[DFT (r2SCAN)] Ni2BaGe (R-3m): states at the Fermi level per eV per atom of its element (Ba 5d) = 0.52, states at the Fermi level per eV per atom of its element (Ni 3d) = 0.74, states at the Fermi level per eV per atom of its element (Ge 4s) = 0.024, states at the Fermi level per eV per atom of its element (Ge 4p) = 0.49
[DFT (r2SCAN)] BaP10 (Cmc21): mean Bader charge (Ba) = 1.49 e, mean Bader charge (P) = -0.15 e
[r²SCAN+rVV10] C2H16N4O18P2U2 (P-1): magnetic moment = 0.00 μB/atom
[r²SCAN+rVV10] half-Heusler LaPtBi (F-43m): formation energy = -1.15 eV/atom
[DFT (r2SCAN)] RhRu2U (P4/mmm): absorption of a small sphere in water (400 to 700 nm) = 7.4 μm²/μm³, absorption of a small sphere in water (700 to 1350 nm) = 2.9 μm²/μm³
[DFT (r2SCAN)] Au3Ba2Ge5 (Ibam): volume = 22.8 Å³/atom
[r²SCAN+U] In2Fe2O7 (Fd-3m): field gradient Vzz (Fe) = 3.40 ×10²¹ V/m², field gradient's asymmetry (Fe) = 0.00, field gradient Vzz (In) = -10.8 ×10²¹ V/m², field gradient's asymmetry (In) = 0.00, quadrupole coupling size (In) = 202 MHz, highest NQR line (In) = 33.7 MHz
[DFT (r2SCAN)] InPt6Cr (P4/mmm): density = 17.9 g/cm³
[r²SCAN+rVV10] ReAg3I2Br6 (C2/m): volume = 28.5 Å³/atom
[DFT (r2SCAN)] CuHf3C (Cmcm): states at the Fermi level per eV per atom of its element (Hf 5d) = 0.51, states at the Fermi level per eV per atom of its element (Cu 3d) = 0.090, states at the Fermi level per eV per atom of its element (C 2p) = 0.058
[DFT (r2SCAN)] Mn2Tm (P63/mmc): formation energy = -0.12 eV/atom
[DFT (r2SCAN)] Sr2RuPdN (P4/mmm): states at the Fermi level = 0.58 per eV per atom